r²SCAN predicts that anyuiite (Pb2Au) has a density of states within about 0.2 eV of the Fermi level of 0.371 states/eV per atom.
r²SCAN predicts that In2AsSb (No. 166) has a density of states within about 0.2 eV of the Fermi level of 0.518 states/eV per atom.
GGA-PBE predicts that MnFe7 (P2/m) (+2% biaxial strain in the (001) plane) has a density of states within about 0.2 eV of the Fermi level of 0.918 states/eV per atom, a spin polarisation near the Fermi level of 42.23 %, a largest spin moment on one atom of 2.383 μB and a mean in-plane stress, positive in tension of 6.350 GPa.
r²SCAN gives γ-titanium monohydride (No. 131) (-1.5% (001) biaxial strain) a density of states within about 0.2 eV of the Fermi level of 0.475 states/eV per atom and a mean Fermi velocity of 2.809 10⁵ m/s.
RPBE gives TaNbN (No. 156) ([0001] axis strained uniaxially by +0.5%) a density of states within about 0.2 eV of the Fermi level of 0.384 states/eV per atom and a mean Fermi velocity of 6.372 10⁵ m/s.
GGA-PBE gives Ca2SnSb (No. 38) a density of states within about 0.2 eV of the Fermi level of 0.563 states/eV per atom and a mean Fermi velocity of 4.783 10⁵ m/s.
WC gives ZrMoN2 (No. 164) (remark: doubtful) a density of states within about 0.2 eV of the Fermi level of 0.322 states/eV per atom.
GGA-PBEsol predicts that BeFeNi2 (No. 123) (+1.5% (001) biaxial strain) has a density of states within about 0.2 eV of the Fermi level of 0.557 states/eV per atom, a spin polarisation near the Fermi level of -21.78 % and a largest spin moment on one atom of 2.651 μB.